First-principles data

When Ni cluster with 2 atoms on Rh(111) (minimum-energy configuration found, non-reacted with the surface) is calculated with DFT (PBEsol) (remark: the same calculation in r2SCAN+rVV10 missed its lab check), the binding energy per atom relative to isolated adatoms (positive = bound) is 0.18 eV, the binding energy of one atom to the rest of the adsorbed cluster, relative to an isolated adatom (positive if bound) is 0.35 eV, the energy per atom above the bulk-metal reference is 0.99 eV and the E_bind per atom, free-atom reference (positive = stable) is 4.47 eV.
We ran scalar-relativistic PBE0 on a free pair of neutral aluminum and zinc atoms (b = 0 trajectory on the lowest electronic state found, as a function of relative translational energy) (remark: not checked against measurements) and found that its turning-point distance for a collision energy of 1000 eV is 0.4567 angstrom and its turning-point distance for a collision energy of 3000 eV is 0.3033 angstrom.
We ran HSE06 on r²SCAN geometries on an O atom (bonded to 2 In and 1 Ga; to 2 In and 2 Ga without the defect; 3.22 Å from the defect) at an O vacancy (charge 0; the missing O was bonded to 1 In, 1 Ga and 2 Zn; nearest metals Zn at 1.4 Å, Zn at 1.7 Å, In at 2.3 Å, Ga at 2.7 Å and Ga at 3.1 Å) in a-InGaZnO₄ obtained at a quenching rate of 3 K ps⁻¹ (remark: such values missed their lab check; a learned potential made the glass; includes a lasting rearrangement of the glass) and found that its NQCC C_Q for ¹⁷O is 2.93 MHz.
We ran DFT (PBEsol) on CuGe₂Hf (P4/nmm, no. 129) (r²SCAN geometry) and found that its mean Fermi velocity v_F is 6.25 ×10⁵ m/s.
We ran transition-state theory on optB88-vdW//r²SCAN+rVV10 on the reaction Mo(NMe2)4 → C8H23MoN4* + H* (by C-H scission; Mo(NMe2)4 = tetrakis(dimethylamido)molybdenum) at a full inhibitor layer of butanethiol (bound by BuSH → C4H9S* + ½ H2; 5.9 per nm²), less one molecule per cell, on bare Mo(110) (1.54 nm² cell, gas at 10 Pa) (remark: not checked against measurements; a higher saddle may lie on the way; an unconfirmed saddle; its electronic state is in doubt; with estimated vibrations) and found that its activation energy for reaction out of the adsorbed state from the Arrhenius equation at 250 °C is 3.49 eV and its log10(k/s⁻¹) from the adsorbed state at 250 °C is -24.2.
When Bi at the Σ17 (410)[001] symmetric tilt grain boundary in fcc Cu (one solute atom per 0.79 nm²) is calculated with RPBE (remark: the same calculation in r2SCAN missed its lab check), the E_seg at the most favorable segregation site, relative to a substitutional site in bulk Cu (negative if bound) is -1.52 eV.
We ran r²SCAN-D4/SMD//B3LYP-D4 on aq. HO₂⁻ oxidation of SiF₃-SiH₃ (Si-Si bond, Si cluster model) (3 additional explicit water molecules, 1 M etchant, stepwise oxidation) (remark: this method missed its lab check) and found that its ΔG(separated reactants → reactant complex) at 25 °C is 16.7 kJ mol⁻¹, its G(first intermediate, adduct) − G(separated reactants) at 25 °C is 3.3 kJ mol⁻¹, its ΔG of the second intermediate vs. separated reactants (adduct, 25 °C) is -62.4 kJ mol⁻¹, its ΔG(separated reactants → TS3, 25 °C) for Si–O formation coupled with 3 H transfers is -14.3 kJ mol⁻¹, its ΔG(separated reactants → adduct IM3) at 25 °C is -39.1 kJ mol⁻¹ and its Gibbs free energy of the fourth intermediate (adduct) relative to the separated reactants at 25 °C is -59.6 kJ mol⁻¹.
When the reaction N-H* + AlCl3 → N-AlCl2* + HCl on amorphous Si₃N₄ with 4.3 NH₂ and 4.3 NH per 100 Å² of surface (1.16 nm² supercell) is calculated with rev-vdW-DF2//r²SCAN+rVV10 (remark: r2SCAN+rVV10 missed its lab check on barriers; its edge-sharing tetrahedra may be unusually reactive; one patch of a glass that a learned potential made; the slab has a lower form), the barrier height measured from the adsorbed state is 1.00 eV and the transition-state energy relative to the separated reactants is -1.34 eV.
When gaseous Ru(allyl)Cl(CO)2 (name: (allyl)dicarbonylchlororuthenium) is calculated with r²SCAN-D4//ωB97X-D3(BJ) (remark: not checked against measurements), the vertical ionisation energy (VIE) is 8.71 eV, the adiabatic ionization energy is 8.16 eV, the electron affinity at the fixed neutral geometry is 1.62 eV, the EA_adiab is 2.08 eV and the vertical electron detachment energy of the anion is 2.44 eV.
When an O atom (bonded to 2 In and 1 Ga at 1.84 to 2.10 Å) in amorphous In-Ga-Zn oxide (In:Ga:Zn = 3:1:2) (defect-free, quenched sample 4) is calculated with DFT (r2SCAN) (remark: such values missed their lab check; a learned potential made the glass), the NQCC C_Q for ¹⁷O is 4.87 MHz and the electric field gradient asymmetry parameter is 0.18.
We ran r²SCAN+rVV10 on (Y, Ta) co-doped SrTiO₃ perovskite (1 Y and 1 Ta on Ti sites per 8 f.u.) (most stable configuration found, fully relaxed cell, P1 symmetry) (remark: not checked against measurements) and found that its O character of the VBM is 0.96, its Ti-projected weight of the conduction band edge is 0.80, its Ta-projected weight of the conduction band edge is 0.12 and its O-projected weight of the conduction band edge is 0.06.
When chlorine at the silicon position in HfSi₂ (hafnium disilicide) (Cmcm, no. 63) (Wyckoff 4c site of Si, shortest interatomic distance 2.58 Å (to Si)) is calculated with DFT (r2SCAN), the relaxation volume in a 216-site supercell is 9.4 Å3, the minimum interatomic distance between the defect atom and Si is 2.77 angstrom and the net atomic charge of the Cl defect atom from Bader analysis is -0.75 e.
We ran TASK on r²SCAN geometries on 4H-SiC (P63mc) doped with 7.6×10²⁰ cm⁻³ Ga (1.56% of the Si sublattice) (periodic supercell, dopant charge state q = 0, h site next to 4 C, undoped r2SCAN cell parameters, site point group 3m, SOC not included) (remark: not checked against measurements; another form is close in energy, and other methods may prefer it) and found that its depth of E_F below the valence-band edge for rigid undoped-host bands with the same hole count is 0.138 eV and its N(E_F) of the undoped host with rigid bands at the same hole concentration is 8.1e+21 per eV per cm³.
When an N atom (bonded to 2 Si and Sn; one of 2 alike) of gaseous bis(bis(trimethylsilyl)amido)tin (Sn(hmds)2) (isolated molecule) is calculated with PBEsol ΔSCF on r²SCAN+rVV10 geometries, the N 1s core ionization energy (vacuum-level reference, calibrated using one measured peak) is 402.09 eV and the ΔBE(N 1s) vs. gas-phase NH₃ (reference N bonded to 3 H) is -3.43 eV.
When an In atom (bonded to 5 O at 2.08 to 2.29 Å) in In-Ga-O in the amorphous phase (In:Ga at. ratio 3:1) (quenched structure 1, no defects) is calculated with DFT (r2SCAN) (remark: such values missed their lab check, which had only other elements; a learned potential made the glass), the indium-115 quadrupolar coupling C_Q is -139 MHz and the electric field gradient asymmetry parameter is 0.56.
When an O vacancy occupied by a single H atom in a-Ga₂O₃ (-1 charge state, H–Ga bond lengths 1.72 Å and 1.78 Å, shortest H···O distance 2.48 Å) is calculated with DFT (r2SCAN) (remark: a learned potential made the glass; this method's wavenumbers just missed their lab check), the frequency of the highest harmonic H mode is 1570 cm^-1 and the q_Bader(H) is -0.49 e.